Calculated properties

In experiments on ZnSnP2 (I-42d), the band gap is 1.45 eV (chalcopyrite, 300 K, direct, undoped). HSE gives chalcopyrite ZnSnP2 (I-42d) a theoretical widest gap near the Fermi level of 1.727 eV and a theoretical gap between filled and empty levels of 1.727 eV.
GGA-PBEsol gives a Si(Sb) center in In3SbS6 (P21/m) (1 in every 4 substituted) (remark: doubtful: this method may have relaxed the cell to another structure than the given one) a theoretical widest gap near the Fermi level of 0.810 eV and a theoretical gap between filled and empty levels of 0.196 eV.
Experimentally, undoped TiO2 (rutile, P42/mnm) has a band gap of 3.0 eV (bulk). GGA-PBEsol gives a Se(O) center in rutile TiO2 (1 in every 32 substituted) a theoretical widest gap near the Fermi level of 1.368 eV and a theoretical gap between filled and empty levels of 1.368 eV.
r²SCAN gives a neutral Cd vacancy (site 2 of 2) in Cd4Sn5GeO16 (P-1) (26-atom cell) (remark: doubtful) a theoretical widest gap near the Fermi level of 0.974 eV.
HSE predicts that a Te(P) center in RbGaP (C2/m) (1 in every 12 substituted) has a theoretical widest gap near the Fermi level of 0.699 eV and a theoretical gap between filled and empty levels of 0.000 eV.
DFT-LDA gives a Ca(Rb) center in RbICl (P-1) (1 in every 10 substituted) a theoretical widest gap near the Fermi level of 0.927 eV and a theoretical gap between filled and empty levels of 0.329 eV.
HISS gives Y substituting for Sr in SrO2 (Cmcm) (1 in 12) a theoretical widest gap near the Fermi level of 4.054 eV, a theoretical gap between filled and empty levels of 4.054 eV, a net spin moment of the cell of 1 μB and a largest spin moment on one atom of 0.508 μB.
LAK gives a neutral Sn(Zr) center (site 2 of 2) in ZrSnS2Se2 (Cm) (supercell size: 24 atoms) a theoretical widest gap near the Fermi level of 0.627 eV and a theoretical gap between filled and empty levels of 0.627 eV.